AgAlSTe [I212121] by WC => average electron effective mass 0.18 m₀
trigonal CsMoSO6 [P312] by PBEsol+SOC => electronic DOS in a window of about ±0.2 eV centered on the Fermi energy 0.200 states/eV per atom, largest on-site spin moment 0.505 μ_B, maximum magnitude of the site-projected orbital moment 0.003 μ_B
tetragonal YCu2Sn2 [P4/nmm], -1% (001) biaxial strain by HSE12s => volume per atom 20 Å^3/atom
cubic calcium hydride [Fm-3m], under biaxial strain of +1% in the (001) plane, other dimensions fixed by r2SCAN0 => theoretical Eg^dir 5.240 eV, E_strained − E_unstrained 0.724 meV per atom, average in-plane stress (σxx + σyy)/2 (tensile > 0) 1.167 GPa